crystal	symmetry	case	theory	volume [Å³/atom]
Cu2GeS3	Imm2, no. 44	-	PBEsol	18
Ag3Cu5	Cmmm	-	PET-MAD-S 1.6 (machine-learned potential)	14
Zn4Cd2MgO7	Cm, no. 8	+1% biaxial strain in the (001) plane	r2SCAN	11
Al2CuNiCo	P3m1, no. 156	-	HSE06	13